DFT results

formula  symmetry  functional  remark  formation energy referenced to the Cmmm phases of Ba2SrTi3O9 and Ba2SrHf3O9 [meV per atom]
Ba2Hf2O9SrTi  Cmmm  r2SCAN  doubtful: the cell and its end members may not have kept one structure  4.803